At the r2SCAN molecular dynamics level, one impact of a neutral 25 eV Ar atom on monolayer graphene in vacuum (θ = 0°, trajectory passing 0.76 Å from one outermost C and 0.86 Å from a second outermost C, substrate at 0 K) (remark: not checked against measurements; one trajectory, not a mean) shows an Ar kinetic energy after reflection of 1.28 eV, a retained energy fraction of reflected Ar of 5.1 %, a θ_f (scattered Ar, from normal) of 11 deg and a scattering angle θ of reflected argon (from the direction of incidence) of 169 deg.
At the r2SCAN molecular dynamics level, one impact of a neutral 50 eV Ar atom on bare (100)-oriented TiN surface (incident at 55° from the normal, on a line that passes 1.00 Å from N at the top and 0.68 Å from Ti 0.2 Å below the top, slab at 0 K) (remark: not checked against measurements; one trajectory, not a mean) shows an Ar kinetic energy after reflection of 25.20 eV, a retained energy fraction of reflected Ar of 50.4 %, a θ_f (scattered Ar, from normal) of 54 deg and a scattering angle θ of reflected argon (from the direction of incidence) of 72 deg.
According to r2SCAN molecular dynamics, one impact of a neutral 25 eV Ar atom on β-Si3N4(0001) with 6.0 OH and 6.0 NH per nm² (incident along the normal, aimed at a point 0.1 Å from the highest Si atom, on a line that passes 0.96 Å from O 1.2 Å above the top and 1.84 Å from H 1.1 Å above the top, slab at 0 K) (remark: not checked against measurements; the total energy wasn't well conserved; one trajectory, not a mean) has an Ar kinetic energy after reflection of 4.60 eV and a retained energy fraction of reflected Ar of 18.4 %.